{"formula": "vacant Al site on the Al-terminated (111) facet of RuAl (structure type CsCl)", "case": "ideal cut, lowest-energy termination", "xc": "DFT (PBEsol)", "remark": "not checked against measurements; this ideal face wouldn't be stable in equilibrium; uses lower magnetic states in which it wasn't relaxed", "effective formation energy with chemical potentials set by the stoichiometric bulk crystal at 300 °C [eV]": 0.54}
{"formula": "the reaction H2O* → OH* + H* on Rh(211)", "xc": "optB88-vdW//rev-vdW-DF2", "remark": "the same calculation in rev-vdW-DF2 missed its lab check", "intrinsic activation energy of the surface step, from the adsorbed reactant [eV]": 0.69, "E_a,app (from the gas-phase reactant) [eV]": 0.04}